Computed values

We ran r2SCAN+U+rVV10 on NaCrF<sub>6</sub> (P-1) and found that its bulk modulus B<sub>0</sub> is 19 GPa.

We ran r2SCAN+rVV10 on Cs2Mg15H32 (C2/m) and found that its bulk modulus B<sub>0</sub> is 32 GPa.

When TaO<sub>2</sub>F (P-6m2) is calculated with DFT-r2SCAN, the bulk modulus B<sub>0</sub> is 112 GPa. When TaO2F (Pm-3m) is measured, the bulk modulus is 36 GPa.

We ran r2SCAN+rVV10 on Rh<sub>4</sub>PdCu<sub>4</sub>Zn<sub>7</sub>Ge<sub>2</sub> (P4/mmm) and found that its bulk modulus B<sub>0</sub> is 169 GPa.

We ran r2SCAN+rVV10 on Cs<sub>2</sub>Sb<sub>2</sub>As<sub>4</sub>Te (P-1) and found that its bulk modulus B<sub>0</sub> is 12 GPa.

When In4SnTe4 (Pa-3) is calculated with r2SCAN+rVV10, the bulk modulus B<sub>0</sub> is 25 GPa.

We ran DFT-r2SCAN on Ti4Au4C3 (R-3m) and found that its bulk modulus B<sub>0</sub> is 177 GPa.

We ran DFT-PBEsol on Nb<sub>11</sub>RuSi<sub>24</sub> (C222) and found that its bulk modulus B<sub>0</sub> is 190 GPa.